DFT results

Formula  Space group  Functional  Superconducting temperature by anisotropic Eliashberg theory in r2SCAN [K]
Pr7Pt3  P6_3mc  anisotropic Eliashberg theory in r2SCAN  1.5